Formula, Space group, System, Method, Remark, Result, experiment
cubic perovskite lead zirconate, -, -, DFT-r2SCAN, -, calculated band gap 2.85 eV, -
Co₂Sc₂Se₅, "P3m1, #156", -, r2SCAN+rVV10, the magnetic order is undecided, largest atomic moment 2.00 μB; magnetisation 0.00 T, -
(210)-oriented half-Heusler MgCuSb surface, -, -, DFT-PBEsol, -, surface energy 0.93 J/m², -
BeB₂C₂, "P6₃/mmc, #194", -, DFT-r2SCAN, -, formation energy -0.12 eV per atom, -
(102̄)-oriented lithium tetrabromogallate surface, "P2₁/c, #14", -, r2SCAN+rVV10, -, surface energy 0.17 J/m², -
MnScTiO₅, "P2₁, #4", -, r2SCAN+U, -, magnetic moment 0.00 μB per atom, -
NiP2O6, C2/c, -, DFT-r2SCAN, -, formation energy -2.11 eV per atom, -
Li₂Zn₆FeGaO₈(CO₃)₂, "Pc, #7", -, r2SCAN+U, -, density 4.50 g/cm³; energy above competing phases 48 meV/atom, -
YZrIrO₆, "P321, #150", -, DFT-r2SCAN, -, magnetic moment 0.00 μB per atom, -
Ti2WO7, P-1, -, r2SCAN+rVV10, -, calculated band gap 2.57 eV, -
Mn₅B₃, "I4/mcm, #140", -, DFT-r2SCAN, -, largest atomic moment 2.22 μB; magnetisation 1.38 T; size of the spin polarisation at Fermi level 35 %; lead of parallel spins over the best other order 59 meV per magnetic atom, -
ordered PaSe₀.₈S₀.₂, "R3̄m, #166", non-spin-polarized, DFT-r2SCAN, -, formation energy -1.40 eV per atom, -
ErNi2ScO5, Cmc21, -, r2SCAN+U, 4f moments left out, largest atomic moment 1.67 μB; magnetisation 0.00 T; lead of parallel spins over the best other order -40.1 meV per magnetic atom, -
Ba2V3CrAs4, P42/mcm, -, DFT-r2SCAN, -, density 5.78 g/cm³; energy above competing phases -3 meV/atom; cohesive energy 4.15 eV/atom; states at Fermi level 0.39 per eV per atom, -
YGaO₂, "P2₁/m, #11", -, DFT-r2SCAN, -, density 5.50 g/cm³; energy above competing phases 65 meV/atom; cohesive energy 5.97 eV/atom; states at Fermi level 0.06 per eV per atom, -
Ge2Bi5, P1, -, r2SCAN+rVV10, -, magnetic moment 0.00 μB per atom, -
Co3MnO8, Cmmm, (310) surface, DFT-r2SCAN, -, surface energy 1.34 J/m², -
V₃Re₄Mn, "Im3̄m, #229", -, DFT-r2SCAN, -, bulk modulus 285 GPa, -
MnTi₂O₆, "I4₁md, #109", transition: Néel, HSE06 fit to orders, -, Curie-Weiss temperature by the fit to orders in HSE06 -15 K, -
AuNbSe₄, "P2/m, #10", -, r2SCAN+rVV10, -, calculated band gap 0.00 eV, -
W₄MnSi₂, "Cmme, #67", -, DFT-r2SCAN, the magnetic order is undecided, magnetic moment 0.00 μB per atom, -
calcium ferrite-type CaAl₂O₄, "Pnma, #62", -, DFT-r2SCAN, -, formation energy -3.29 eV per atom, CaAl2O4 (orthorhombic): formation enthalpy -2326 kJ/mol
V₃CrGe₄, "R3, #146", -, DFT-r2SCAN, -, shear modulus 83 GPa; Young's modulus 204 GPa, -
KCrTe₂, "R3̄m, #166", -, r2SCAN+rVV10, -, bulk modulus 38 GPa, -